Simulation summary

## monoclinic CuF2, (010) slab, 7.0 Å film
PBEsol results
work function Φ: 7.28 eV

## LiIr (P-6m2, #187), (11-20) slab, 5.3 Å film
PBEsol results
work function Φ: 3.99 eV

## TiSe2, antimony substituting for titanium (SbTi) in a sheet, under +3% of biaxial strain in its plane, 8.33% Sb
PBEsol results
work function Φ: 5.54 eV

## TaAsP (C2/m), (100) surface, 12.1 Å film
HSEsol results
work function Φ: 4.86 eV